DFT results

With r2SCAN, we obtain for Li_Si in RuSi [Pm-3m, no. 221] (chemical potentials bounded by the elemental phases or spontaneous vacancy formation, competing compounds not considered) (remark: not checked against measurements; may not be converged with the cell's size) a solution energy of Li under Ru-rich conditions, relative to bulk Li of -1.22 eV and a solution energy of Li under Si-rich conditions, relative to bulk Li of -0.95 eV.

With PBEsol on r2SCAN geometries, we obtain for K_Hf in HfB2 [P6/mmm, no. 191] (chemical potentials bounded by the elemental phases or spontaneous vacancy formation, competing compounds not considered) (remark: not checked against measurements; may not be converged with the cell's size) a solution energy of K under Hf-rich conditions, relative to bulk K of 7.29 eV and a solution energy of K under B-rich conditions, relative to bulk K of 4.06 eV.

With r2SCAN, we obtain for Zn_Ni in Ni3Si [Pm-3m, no. 221] (chemical potentials bounded by the elemental phases or spontaneous vacancy formation, competing compounds not considered) (remark: not checked against measurements) a solution energy of Zn under Ni-rich conditions, relative to bulk Zn of 0.34 eV and a solution energy of Zn under Si-rich conditions, relative to bulk Zn of -0.24 eV.

Calculations on Os_Si in MoSi2 [I4/mmm, no. 139] with PBEsol on r2SCAN geometries (remark: not checked against measurements; may not be converged with the cell's size) yield a solution energy of Os relative to bulk Os and bulk Si of 4.19 eV.